Calculated properties

According to r²SCAN, orthorhombic TaNb₃C₄ (Cmmm) has a magnetization M of 0.00 Bohr magnetons per atom.